1. W_2/NH-TiN(111) (full NH layer on the next N sites), most stable configuration found, no reaction with the surface: r2SCAN+rVV10 (remark: this method missed its lab check; rests on an intact structure that is metastable against reacting with the surface; an idealized termination) binding energy per atom against isolated adatoms (positive if bound) 0.42 eV, energy to detach one atom as an isolated adatom 0.83 eV, energy per atom relative to the bulk metal 3.83 eV, binding energy per atom against free atoms (positive if bound) 4.52 eV
2. Rh2 adsorbed on the α-cristobalite SiO₂(101) surface with 4.9 Si-H groups per nm², lowest-energy structure found, surface reactions included: HSE06+D3(BJ)//r2SCAN+rVV10 (remark: the same calculation in r2SCAN+rVV10 missed its lab check; it reacts with the surface, and a lower structure may well be missing) binding energy per atom against isolated adatoms (positive if bound) 0.65 eV, binding energy per atom against free atoms (positive if bound) 2.92 eV
3. Re4 cluster adsorbed on monolayer WSe₂, most stable configuration found, no reaction with the surface: r2SCAN+rVV10 (remark: this method missed its lab check; rests on an intact structure that is metastable against reacting with the surface) binding energy per atom against isolated adatoms (positive if bound) 2.93 eV, energy to detach one atom as an isolated adatom 4.29 eV, energy to split into adsorbed clusters of 2 and 2 atoms 4.39 eV
4. Rh_3 on H-terminated Si(100)-(2×1), one H per dimer atom, lowest-energy structure found, surface reactions included: rev-vdW-DF2 (remark: the same calculation in r2SCAN+rVV10 missed its lab check; an atom lies within the surface; it reacts with the surface, and a lower structure may well be missing) binding energy per atom against isolated adatoms (positive if bound) 0.71 eV, energy per atom relative to the bulk metal 0.45 eV, binding energy per atom against free atoms (positive if bound) 5.66 eV